Simulation summary

[PW6B95-D3(BJ)//ωB97X-D3(BJ)] SiH2Cl2 + GeH3 → SiH2Cl + GeH3Cl (abstraction, gas phase) (remark: the same calculation in ωB97M-V missed its lab check on activation energies): activation enthalpy at 298 K (from separated reactants, doublet path) = 77.1 kJ/mol
[TASK] an O vacancy near the interface of amorphous HfO2 on amorphous SiO2, 0.8 Å into the amorphous SiO2 from interface 1 (remark: one site in one model; one charge is only metastable; a lower state of another sort isn't counted; the same calculation in HSE06 missed its lab check): transition level above valence band of amorphous HfO2 (0/-2) = 5.57 eV